First-principles data

compound & symmetry & system & experiment & functional & remark & result \\
\hline
Ca5TaN4F2 & Amm2 & neutral vacancy on the N sublattice (5-fold site), 36-atom cell, from the pure elements & - & r2SCAN meta-GGA & doubtful: a missing or small moment may come from starting with too little spin, or none & defect formation energy 3.48 eV \\
KRhF6 & R-3 & - & - & r2SCAN meta-GGA & - & total magnetic moment per atom 0.25 μ_B/atom \\
Y4SiSe3 & I4/mmm & (1 0 0) face, 14.3 Å film & - & SG4 & - & E_vac − EF 2.88 eV \\
MgRuGa & - & slab model of the (100) surface, about 10 Å thick (on the ordered crystal's own axes), with In for the outermost Ga & - & N12 & - & E_vac − EF 3.84 eV \\
Pd2NiAu & P4/mmm & (1 1 0) face, 5.9 Å film & - & r²SCAN+rVV10 & - & total magnetic moment per atom 0.42 μ_B/atom \\
zinc telluride (ZnTe) & C222 & - & ZnTe (cubic, F-43m): band gap 2.26 eV (300 K) & DFT (PBEsol) & - & calculated Eg 0.49 eV \\
tantalum diboride (TaB2) & I41/amd & (1 0 0) face, 9.5 Å film & - & AM05 & doubtful: it includes the strain energy of another functional's geometry & surface energy 2.98 J m-2 \\
Ni5Si & Cmmm & (0 1 0) face, 5.1 Å film & - & PET-OMat-S (machine-learned potential) & - & surface energy 2.36 J m-2 \\
rock-salt indium(III) arsenide & Fm-3m & - & - & DFT-LDA & - & average DOS within approximately ±0.4 eV of the Fermi level 0.542 states/eV per atom \\
GaPt3Ag12 & Im-3m & - & - & DFT (PBEsol) & - & average DOS within approximately ±0.4 eV of the Fermi level 0.277 states/eV per atom; formation energy referenced to the Pm-3m phases of PtAg3 and GaAg3 -15.84 meV per atom \\
Pd7CuP2 & I4/mmm & (1 0 0) face, 7.8 Å film & - & DFT (PBEsol) & - & average DOS within approximately ±0.2 eV of the Fermi level 0.528 states/eV per atom \\
Bi2Te3-type diindium tritelluride & - & - & - & r2SCAN meta-GGA & - & average DOS within approximately ±0.4 eV of the Fermi level 0.290 states/eV per atom \\
MnPt2Zn8 & Immm & (0 1 0) face, 10.5 Å film & - & optB88-vdW & not the ground state; doubtful & spin polarization near the Fermi level -18.74 % \\
Mo2Ir3Pt3 & Pm & - & - & MACE-MPA-0 (machine-learned potential) & - & modulus of rigidity (Hill average) 147.5 GPa; Hill-averaged Young's modulus 384.2 GPa; maximum zone-centre phonon frequency ω_max of the modelled cell 194.3 1/cm; formation energy referenced to the P63/mmc phases of MoIr3 and MoPt3 54.58 meV per atom; polycrystalline Poisson's ratio ν (Hill average) 0.302; longitudinal wave speed cL in a polycrystal 5.239 km s⁻¹ \\
double perovskite Ca2AlNbO6 & - & (0 1 0) face, 10.8 Å film & - & DFT (PBEsol) & - & surface energy 1.45 J m-2 \\
Pd3Te4 & Fd-3m & S at the Te position, 12.5% S & - & vdW-DF3-opt1 & - & average DOS within approximately ±0.4 eV of the Fermi level 0.575 states/eV per atom \\